Simulation summary

With ωB97M-V//ωB97X-D3(BJ), we obtain for gaseous MoClBr (name: bromochloromolybdenum) a ground state multiplicity M of 5.
Calculations on P on N's site in alpha-Si3N4 in P31c (on the 6c site with 3 Si neighbours at a mean 1.73 Å, with the pure elements as reservoirs) with rev-vdW-DF2 with HSE06 band edges (remark: not converged with the cell's size; not checked against measurements) yield a formation energy with the Fermi level at midgap of 4.79 eV and a favoured charge state with the Fermi energy at the middle of the band gap of 0.00 e.
Calculations on Cu incorporated on the Zr sublattice (Cu_Zr) in monoclinic ZrO₂ in P2₁/c (charge +2, spin 3/2, about C1 symmetry, nucleus: O with 1 Cu at 1.84 Å and 2 Zr at 2.36 to 2.42 Å, with the most spin) with hybrid DFT (HSE06) (remark: a lower, rearranged state exists; the ground state is unsure) yield an a_iso(¹⁷O) of -20.9 MHz, an axial component of the ¹⁷O hyperfine tensor, (A∥ − A_iso)/2 of -42.8 MHz, a ¹⁷O quadrupole coupling constant of -12.8 MHz, a quadrupolar asymmetry parameter ηQ of 0.67, a spin density integrated over the atom's Voronoi cell of 0.912 electrons and a l = 0 projected spin population in the atom's PAW sphere of 0.014 electrons.
With r²SCAN+rVV10, we obtain for rock salt Ga0.75Sc0.25N with In on 2.08% of the cation sites (stress-free, one quasi-random Ga35Sc12InN48 cell) (remark: not checked against measurements) a cell parameter a of 4.299 Å.
Calculations on O at an interstitial site in amorphous In-Ga-Zn oxide (In:Ga:Zn = 3:1:1 at. ratio) (at a site where it rests at charge 0 as a peroxide ion, with O bonded to Ga at 1.89 Å, In at 2.23 Å, and O bonded to Zn at 2.03 Å, In at 2.24 Å) with DFT (r2SCAN) (remark: a learned potential made the glass; not checked against measurements, and a related check on crystals missed; one site in one model) yield an ε(0/-2) − Ev of 0.83 eV.
Calculations on rs-MgO (16-f.u. supercell, 2 Mg replaced with Ba) (one quasi-random cell, stress-free, space group Fmm2) with r²SCAN+rVV10 (remark: not checked against measurements; the rock-salt cell is partly reconstructed) yield an O character of the VBM of 0.91, a Ba character of the VBM of 0.08, a Mg weight at the conduction band minimum (CBM) of 0.48, an O weight at the conduction band minimum (CBM) of 0.46 and a Ba weight at the conduction band minimum (CBM) of 0.06.
With HSE06 on r²SCAN geometries, we obtain for an O atom (bonded to 1 In and 3 Zn; 3.28 Å from the defect) at an O vacancy (charge +2; the missing O was bonded to 1 In, 1 Ga and 2 Zn; nearest metals In at 2.2 Å, Ga at 2.4 Å, Zn at 2.4 Å, Zn at 2.5 Å and In at 3.6 Å) in amorphous InGaZnO₄ generated with a cooling rate of 270 K/ps (remark: such values missed their lab check; a learned potential made the glass; the sign means little, as η is near 1) a nuclear quadrupole coupling constant C_Q of ¹⁷O of 2.89 MHz.
With r²SCAN with semicore states, we obtain for a Zn atom (bonded to 4 O at 1.94 to 1.98 Å) (the higher in coupling of 2 such) in amorphous In-Zn-O with In:Zn = 1:5 (defect-free, quenched sample 1) (remark: such values missed their lab check; a learned potential made the glass) a C_Q (e²qQ/h) of ⁶⁷Zn of 12.0 MHz.
Calculations on an O atom (in C2H7HfNO; bonded to H and Hf) of the adsorbed product of the step (O)2Hf(NMe2)2* + H2O → (O)2Hf(NMe2)(OH)* + HNMe2 (earlier: Hf(NMe2)4 binds at O-H and loses NMe2 as HNMe2, then the grafted group loses NMe2 as HNMe2 to another O-H) on hydroxylated monoclinic HfO₂ (1̄11) facet with 2.3 terminal OH and 2.3 μ-OH groups per nm² (coverage 0.76 per nm²) with PBEsol ΔSCF on r²SCAN+rVV10 geometries (remark: its lab check passed, but had no case like this; the product may have lower forms) yield an EB(O 1s) (adsorbate-free surface E_vac = 0, calibrated to one experimental line) of 536.65 eV and a binding energy offset of the oxygen 1s photoemission peak from the substrate's own peak of 1.30 eV.
With RPBE on rescaled PBEsol geometries, we obtain for the ledge along [001] on the (110)-oriented surface of cubic Ag in Fm3̄m (unreconstructed, one layer high, from the vicinal (650) surface with terraces 15.8 Å wide) (remark: the same calculation in r2SCAN+rVV10 missed its lab check; not converged with the slab's thickness or the k-mesh) an energy to form one repeat length of step edge of 38 meV and a step energy per unit length of 9.0 meV/Å.
With hybrid DFT (HSE06), we obtain for the Te–vacancy pair (Te_Si–V_Si) in Si (charge -1, spin 1/2, about Cs symmetry, nucleus: Si with 4 Si at 2.36 to 2.41 Å, 2.41 Å from the atom with the most spin, mean of 2 alike) (remark: the isotropic part lacks core polarization) a ²⁹Si isotropic hyperfine coupling constant of -41.9 MHz and a silicon-29 dipolar hyperfine coupling constant (A∥ − A_iso)/2 of -5.65 MHz.
Calculations on tetragonal SrAu₂Sn₂ in P4/nmm (r2SCAN structure) with DFT (r2SCAN) yield a G/A (ballistic) across (001) of 0.350 ×10¹⁵ S/m², a G/A (ballistic) across (100) of 0.525 ×10¹⁵ S/m², a G/A (ballistic) across (110) of 0.510 ×10¹⁵ S/m², a G/A (ballistic) across (101) of 0.514 ×10¹⁵ S/m² and a G/A (ballistic) across (111) of 0.505 ×10¹⁵ S/m².
With harmonic transition-state theory on optB88-vdW//rev-vdW-DF2, we obtain for the reaction WBr5* + Zn* → WBr4* + ZnBr* on W(110) (remark: the same calculation in rev-vdW-DF2 missed its lab check on barriers; only an estimate, as no saddle converged) a log10(kf/s⁻¹) at 200 °C, per site at unit coverages of 10.4, a log10(kf/s⁻¹) at 300 °C, per site at unit coverages of 10.7, a log10(kf/s⁻¹) at 400 °C, per site at unit coverages of 11.0 and a base-10 logarithm of the per-site reverse rate constant in s⁻¹ at 300 °C and unit coverages of 4.7.
Calculations on anatase TiO2 with 2 Sc for Ti and 2 Cl for O in 8 formula units (lowest arrangement found, stress-free, space group P1, the ideal anatase cell's axes a ≤ b) with PBEsol on r²SCAN+rVV10 geometries (remark: this method missed its lab check) yield an optical dielectric constant ε_opt (E ∥ a) of 5.35, an ε∞ along b of 5.41 and an optical permittivity ε∞ along c of 4.42.
With transition-state theory with Eckart tunneling on r²SCAN-D4//ωB97X-D3(BJ), we obtain for the metathesis reaction HfCl₄ + SiH₂I₂ → HfCl₃I + SiH₂ClI in the gas phase (remark: not checked against measurements) a decadic logarithm of the reaction rate constant in cm³ per molecule per second at 100 °C in the high-pressure limit of -26.3, a decadic logarithm of the reaction rate constant in cm³ per molecule per second at 200 °C in the high-pressure limit of -23.9, a decadic logarithm of the reaction rate constant in cm³ per molecule per second at 300 °C in the high-pressure limit of -22.3 and a decadic logarithm of the reaction rate constant in cm³ per molecule per second at 400 °C in the high-pressure limit of -21.1.
With B2GP-PLYP-D3(BJ)//ωB97X-D3(BJ), we obtain for the gas-phase dissociative ionization e⁻ + AlCl(NH2)2 → AlCl(NH2) + NH2⁺ + 2 e⁻ (remark: not checked against measurements) a thermodynamic energy threshold E_thr at 0 K of 15.62 eV.
Calculations on wurtzite Al₀.₆₇Sc₀.₃₃N doped with Si (6.25% of cation sites), charge-compensated by cation vacancies (2.08% of cation sites) (stress-free, one quasi-random Al28Sc16Si3N48 cell) with hybrid DFT (HSE06) (remark: the same calculation in r2SCAN+rVV10 missed its lab check) yield an ε∞,⊥ of 4.74 and an ε∞ (E ∥ c) of 4.94.
Calculations on N₂O on α-cristobalite SiO₂(101) with 2.4 trimethylsiloxy and 2.4 OH groups per nm² (coverage 0.61 per nm², reacted: CH3N2O (with CH3 from the surface, on Si)) with HSE06-D3//r²SCAN+rVV10 (remark: not checked against measurements; one of several forms of this termination; other products may be lower) yield a reactive chemisorption energy, gas-phase reference (negative = exothermic) of -0.67 eV.
With DFT-PBEsol, we obtain for polar orthorhombic (Pca21) Hf₀.₅Zr₀.₅O₂ with Ti on 6.25% of the cation sites (stress-free, one quasi-random Hf15Zr15Ti2O64 cell, single domain, axis 1 the long one and 3 along the polarization as counted from fluorite) (remark: not checked against measurements) a stiffness tensor element c11 of 340 GPa, a stiffness tensor element c22 of 376 GPa, a stiffness tensor element c33 of 367 GPa, a stiffness tensor element c23 of 119 GPa, a stiffness tensor element c13 of 95 GPa and a stiffness tensor element c12 of 129 GPa.
Calculations on the gas-phase reaction YCp2(NiPr2) → YCp2 + NiPr2 with PBE0-D3(BJ) (remark: not checked against measurements) yield a bond dissociation enthalpy at 298 K of 339.7 kJ/mol and a ΔS(298 K, 1 bar) for the reaction of 209 J/(mol K).
With RPBE ΔSCF on r²SCAN+rVV10 geometries, we obtain for a surface N atom (bonded to H and 3 Ta; level with the surface's top heavy atom; one of 12 alike) of θ-TaN(0001), with a full layer of NH in the places of the next N (remark: its lab check passed, but had no case like this; an idealized termination; the slab is probably too thin, so it may be 0.4 eV off) a N 1s BE (vs. EF, one-point calibration to experiment) of 396.46 eV and a binding energy offset of the nitrogen 1s photoemission peak from the substrate's own peak of -1.56 eV.
With a collision-limit estimate on r²SCAN-D4//PBE0-D3(BJ), we obtain for the gas-phase reaction AgCl(NMe3) → AgCl + NMe3 (remark: not checked against measurements) an upper limit of log10 k∞ (k∞ in s⁻¹) at 200 °C of 2.3, an upper limit of log10 k∞ (k∞ in s⁻¹) at 300 °C of 5.0 and an upper limit of log10 k∞ (k∞ in s⁻¹) at 400 °C of 6.9.
Calculations on the reaction Sn (second layer) + Si (top layer) → Sn (top layer) + Si (second layer) (direct exchange between the top two layers; the two bonded atoms swap places directly, with no adatom or vacancy to help) on Cl-terminated Si(001)-(2×1) under −1.5% biaxial strain (2.29 nm² cell) with RPBE//r²SCAN+rVV10 (remark: not checked against measurements) yield a reaction energy of -0.12 eV.
Calculations on the gas-phase reaction [CH3][N]1[SiH]2[N]([CH3])[C]12[CH3] → [CH3][N]1[SiH]2[N][C]12[CH3] + CH3 with CCSD(T)//PBE0-D3(BJ) yield a molar enthalpy of reaction at 298 K of 272.7 kJ/mol.